Computed values

KMn3Fe2O8(OH)3 in Cmc21 was studied in r2SCAN+U, where its density equals 4.26 g/cm³ and its energy above competing phases equals 37 meV/atom.

TiO(CO3) in Pnma was studied in r2SCAN+rVV10, where its density equals 3.11 g/cm³ and its cohesive energy equals 6.35 eV/atom.

Within r2SCAN+U, BaCo2RuO5 in R-3m is found to have a density of 6.19 g/cm³, an energy above competing phases of 63 meV/atom and a states at Fermi level of 0.26 per eV per atom.

Within r2SCAN meta-GGA, RuWO4 in P-421m is found to have a density of 8.92 g/cm³, an energy above competing phases of 71 meV/atom and a cohesive energy of 6.04 eV/atom.

CaNdNi6 in R3m was studied in r2SCAN meta-GGA, where its density equals 7.69 g/cm³, its energy above competing phases equals 26 meV/atom and its states at Fermi level equals 0.61 per eV per atom.

InMoN2 in P-3 was studied in r2SCAN meta-GGA, where its density equals 7.86 g/cm³, its energy above competing phases equals 67 meV/atom, its cohesive energy equals 4.70 eV/atom and its states at Fermi level equals 0.11 per eV per atom.

In2V2Te5 in P-6m2 was studied in r2SCAN+rVV10, where its density equals 5.94 g/cm³, its energy above competing phases equals 87 meV/atom, its cohesive energy equals 3.51 eV/atom and its states at Fermi level equals 0.29 per eV per atom.

NbFe2 in I4/mmm was studied in r2SCAN+rVV10, where its density equals 8.30 g/cm³, its energy above competing phases equals 56 meV/atom, its cohesive energy equals 5.51 eV/atom and its states at Fermi level equals 0.53 per eV per atom.

YRu3P4 in Pnnm was studied in r2SCAN+rVV10, where its density equals 6.62 g/cm³, its energy above competing phases equals 415 meV/atom, its cohesive energy equals 5.39 eV/atom and its states at Fermi level equals 0.70 per eV per atom.

Within r2SCAN+rVV10, Pr2Cd3Sb4 in P63mc is found to have a density of 6.55 g/cm³, an energy above competing phases of 23 meV/atom and a states at Fermi level of 0.14 per eV per atom.

Ba2GaSe3 in P21 was studied in r2SCAN meta-GGA, where its density equals 5.13 g/cm³, its energy above competing phases equals 14 meV/atom and its cohesive energy equals 4.23 eV/atom.

Rh2Si2Se in P21 was studied in r2SCAN+rVV10, where its density equals 6.40 g/cm³, its energy above competing phases equals 55 meV/atom, its cohesive energy equals 5.49 eV/atom and its states at Fermi level equals 0.27 per eV per atom.

CoGe7 in Pmn21 was studied in r2SCAN meta-GGA, where its density equals 5.65 g/cm³, its energy above competing phases equals 50 meV/atom, its cohesive energy equals 3.96 eV/atom and its states at Fermi level equals 0.09 per eV per atom.

Within r2SCAN meta-GGA, Ti8Co2ZnC8 in I4/mmm is found to have a density of 5.52 g/cm³, an energy above competing phases of 46 meV/atom, a cohesive energy of 6.54 eV/atom and a states at Fermi level of 0.26 per eV per atom.

Within r2SCAN meta-GGA, Cu2HgO3 in C2/c is found to have a density of 8.56 g/cm³ and a cohesive energy of 3.40 eV/atom.

Within r2SCAN+rVV10, KMgP in P4/nmm is found to have a density of 2.12 g/cm³, an energy above competing phases of -172 meV/atom and a cohesive energy of 2.91 eV/atom.